PBE+D3(BJ) run on I-Cu₂WS₄, two-dimensional (2D) nanosheet, 1 layer finished: cleavage energy = 0.41 J m-2
PBE+D3(BJ) run on ZrSSe (P6₃mc, no. 186), two-dimensional (2D) nanosheet, 4 layers finished: cleavage energy = 0.44 J m-2
MACE-MPA-0+D3(BJ) (machine-learned potential) run on BiAsSeTe₂ (R3m, no. 160), two-dimensional (2D) nanosheet, 1 layer finished: cleavage energy = 0.44 J m-2
optB88-vdW run on HfSn₂Se₆ (hafnium tin selenide) (C2/m, no. 12), two-dimensional (2D) nanosheet, 1 layer finished: cleavage energy = 0.35 J m-2
PBE+D3(BJ) run on InS (P63/mmc), sheet, 1 layer finished: cleavage energy = 0.29 J m-2
rev-vdW-DF2 run on alpha-PbO (P4/nmm), sheet, 2 layers finished: cleavage energy = 0.29 J m-2
PBE+D3(BJ) run on Sn₂SSe₃ (P3̄m1, no. 164), two-dimensional (2D) nanosheet, 2 layers finished: cleavage energy = 0.38 J m-2
PBE+D3(BJ) run on Sb₂Se₃ (Pnma, no. 62), two-dimensional (2D) nanosheet, 2 layers finished: cleavage energy = 0.55 J m-2
PBE+D3(BJ) run on 3R-WS2 (R3m), sheet, 2 layers finished: cleavage energy = 0.58 J m-2
r2SCAN+rVV10 run on Bi₃Se₄ (bismuth selenide) (R3̄m, no. 166), two-dimensional (2D) nanosheet, 2 layers (remark: doubtful) finished: cleavage energy = 0.28 J m-2
LDA run on GeSb₂Se₄ (R3m, no. 160), two-dimensional (2D) nanosheet, 2 layers finished: cleavage energy = 0.48 J m-2
PET-OMAD-S+D3(BJ) (machine-learned potential) run on GeS₂ (P4₂/nmc, no. 137), two-dimensional (2D) nanosheet, 2 layers finished: cleavage energy = 0.48 J m-2
MACE-MPA-0+D3(BJ) (machine-learned potential) run on Ga₂TeSe (P3m1, no. 156), two-dimensional (2D) nanosheet, 2 layers finished: cleavage energy = 0.37 J m-2
vdW-DF run on WMoTe₄ (tungsten molybdenum telluride) (Pmma, no. 51), two-dimensional (2D) nanosheet, 1 layer finished: cleavage energy = 0.28 J m-2
rev-vdW-DF2 run on HfZrSe₂Te₂ (Cm, no. 8), two-dimensional (2D) nanosheet, 1 layer finished: cleavage energy = 0.35 J m-2
PBE+D3(BJ) run on CdCl₂ (cadmium chloride) (R3̄m, no. 166), two-dimensional (2D) nanosheet, 2 layers finished: cleavage energy = 0.20 J m-2